Computed values

crystal & system & theory & remark & result \\
\hline
a free-standing (011) film of 8 cation layers cut from monoclinic (P21/c) HfO2 & with 1 × (O replaced by 2 F) on each face per 37 Å² cell & r2SCAN+rVV10 & not checked against measurements & E$_{surf}$ (mean of both faces, relative to the crystal and free HF and H2O at 0 K) 0.49 J m⁻²; energy with respect to the bulk monoclinic (P21/c) phase and isolated HF and H$_{2}$O molecules at 0 K 143.4 meV per cation; total-energy change per oxygen atom of the bare film replaced by 2 F, with uptake of HF and release of H$_{2}$O (exothermic if negative) -3.468 eV; abs. face-to-face vacuum-level offset 0.00 eV; ionisation energy minus that of the adsorbate-free film (taken from the bulk valence band edge, mean of both sides) 1.95 eV \\
substrate-free Hf$_{0.5}$Zr$_{0.5}$O$_{2}$ film with a thickness of 3 cation layers, cut parallel to the (001) plane of the polar Pca21 crystal & polar direction c, Hf/Zr/Hf/Zr plane sequence, per 26 Å² cell the positive face gains 1 F⁻ and the negative face has as many O replaced with F & one-shot HSE06 on r2SCAN+rVV10 orbitals and geometries & not checked against measurements & E$_{surf}$ (mean of both faces, relative to the crystal and free HF and H2O at 0 K) 0.99 J m⁻²; energy with respect to the bulk monoclinic (P21/c) phase and isolated HF and H$_{2}$O molecules at 0 K 609.0 meV per cation; relative energy of the parent bulk polymorph, referenced to bulk monoclinic P21/c 66.7 meV per cation; ΔE per added surface charge pair vs. the bare slab (HF consumed, H$_{2}$O released, ΔE < 0 is favorable) -3.873 eV; ionisation energy minus that of the adsorbate-free film (taken from the bulk valence band edge, mean of both sides) -0.01 eV \\
t-ZrO$_{2}$ (001) slab in vacuum (P42/nmc, 6 cation layers) & indices based on a 3.6 × 3.6 × 5.2 Å unit cell, bare surfaces & PBEsol on r2SCAN+rVV10 geometries & not checked against measurements & E$_{surf}$ (mean of both faces) 1.35 J m⁻²; ΔE$_{tot}$ w.r.t. the bulk P21/c phase 442.6 meV per cation; relative energy of the parent bulk polymorph, referenced to bulk monoclinic P21/c 78.7 meV per cation; abs. face-to-face vacuum-level offset 0.00 eV \\